crystal  space group  system  functional  remark  result
HfZrSi2O8  C222  on the lattice of HfZrTi2O8  PBE  -  mean distance to the nearest neighbour 1.912 Å; mean distance from the Si site to its 6 nearest neighbours 1.926 Å
Ti2Sn2S7Se  P3m1  +1.6% uniaxial strain along [1-100]  PBE+D3(BJ)  doubtful: the cells may differ in a second way, such as a distortion that only some of them made, so their differences needn't come from the stated change  mean distance to the nearest neighbour 2.503 Å; shortest distance from Ti to its first shell of neighbours 2.411 Å; longest distance from Ti to its first shell of neighbours 2.600 Å
NiO  R-3m  +3% biaxial strain in the (0001) plane, other dimensions held  PBEsol  -  mean distance to the nearest neighbour 2.103 Å; shortest distance from Ni to its first shell of neighbours 2.103 Å; longest distance from Ni to its first shell of neighbours 2.103 Å
TaAu$_3$S$_2$Te$_2$  Cmm2, no. 35  under biaxial strain of -2.4% in the (010) plane, other dimensions fixed  r²SCAN  -  mean distance to the nearest neighbour 2.476 Å; shortest distance from Te to its first shell of neighbours 2.659 Å; longest distance from Te to its first shell of neighbours 2.753 Å
ilmenite-type MnCoO$_3$  -  under biaxial strain of +1.6% in the (0001) plane, other dimensions fixed  PBEsol  not the ground state  mean distance to the nearest neighbour 1.927 Å; shortest distance from Mn to its first shell of neighbours 1.910 Å; longest distance from Mn to its first shell of neighbours 1.939 Å
Cu$_2$O  Pn$\bar{3}$m, no. 224  under biaxial strain of +1.5% in the (001) plane, other dimensions fixed  PBEsol  -  mean distance to the nearest neighbour 1.851 Å; shortest distance from O to its first shell of neighbours 1.851 Å; longest distance from O to its first shell of neighbours 1.851 Å
thiospinel Co$_2$NiS$_4$  -  under biaxial strain of -3.6% in the (110) plane, other dimensions fixed  PBEsol  -  mean distance to the nearest neighbour 2.101 Å; shortest distance from S to its first shell of neighbours 2.074 Å; longest distance from S to its first shell of neighbours 2.182 Å
MoSTe  -  2D slab, +3% in-plane biaxial strain  PBEsol  -  mean distance to the nearest neighbour 2.527 Å; height between the outermost atoms 3.293 Å; shortest distance from Mo to its first shell of neighbours 2.438 Å; longest distance from Mo to its first shell of neighbours 2.704 Å
ordered Ba$_{0.5}$Ca$_{0.5}$Hf$_{0.5}$Zr$_{0.5}$O$_3$  I$\bar{4}$, no. 82  under biaxial strain of +1% in the (100) plane, other dimensions fixed  r²SCAN  -  mean distance to the nearest neighbour 2.202 Å; shortest distance from Hf to its first shell of neighbours 2.084 Å; longest distance from Hf to its first shell of neighbours 2.095 Å
CrW$_2$O$_9$  P4/mmm, no. 123  in the unit cell of W$_2$MoO$_9$  PBEsol  -  mean distance to the nearest neighbour 1.887 Å; mean distance from the Cr site to its 6 nearest neighbours 1.877 Å
CrI$_3$  -  2D slab, +0.75% in-plane biaxial strain  PBEsol  -  mean distance to the nearest neighbour 2.694 Å; height between the outermost atoms 3.071 Å; shortest distance from Cr to its first shell of neighbours 2.694 Å; longest distance from Cr to its first shell of neighbours 2.694 Å
ordered In$_{0.5}$Ga$_{0.5}$P$_{0.25}$As$_{0.5}$Sb$_{0.25}$  Pmm2, no. 25  ε = +1.6% along [001], all other strain components zero  PBEsol  -  mean distance to the nearest neighbour 2.516 Å; shortest distance from As to its first shell of neighbours 2.502 Å; longest distance from As to its first shell of neighbours 2.637 Å